First-principles data

formula & space group & system & functional & remark & result \\
\hline
Fe2Pt & - & (001) film, about 11 Å thick, with Cu for the outermost Fe & DFT (r2SCAN) & - & net magnetic moment μ 1.68 μ_B/atom \\
Hf2TiSiGe & Pmc21 & - & DFT (PBEsol) & - & longitudinal acoustic velocity (polycrystalline average) 5.376 km/s; v$_t$ (polycrystal) 3.198 km/s; Debye temperature Θ$_D$ from the average sound velocity 408.7 K \\
MgYPd4Sn2 & R-3m & - & MACE-MPA-0 (machine-learned potential) & - & G$_{VRH}$ 28.68 GPa; E$_{VRH}$ 78.49 GPa; elastic constant C$_{11}$ 163.5 GPa; elastic constant C$_{12}$ 78.33 GPa; elastic constant C$_{13}$ 76.50 GPa; elastic constant C$_{33}$ 117.2 GPa \\
MnFeAl$_2$ & Cmcm, orthorhombic & (1 1 0) face, 4.1 Å film & DFT (PBEsol) & - & mean NN distance 2.542 Å; film thickness t from the outermost nuclear positions 2.669 Å; minimum interatomic distance 2.530 Å \\
Hf2Mn3Fe & R-3m & neutral Hf-on-Fe antisite, 24-atom cell & hybrid DFT (HSE06) & - & spin polarization ratio near the Fermi energy -11.80 %; cell spin magnetic moment 33.87 μ_B; largest on-site spin moment 3.354 μ_B \\
Ca2RhZn3 & R-3m & neutral Ca vacancy, 24-atom cell & DFT (r2SCAN) & - & average nearest-neighbor outward relaxation at the defect site -0.033 Å; greatest distance moved by any host atom 0.555 Å \\
V$_3$TeSe$_5$ & Cm, monoclinic & - & DFT-LDA & doubtful: it includes the strain energy of another functional's geometry & energy of mixing ΔE$_{mix}$ (reference states: VTe$_2$ and VSe$_2$, both in space group C2/m) -19.63 meV per atom \\
calcium manganese pyrophosphate & P$\bar{1}$, triclinic & N at the O position (site 7 of 7), 1 in 28 & DFT (r2SCAN) & - & cell spin magnetic moment 19 μ_B; largest on-site spin moment 4.589 μ_B \\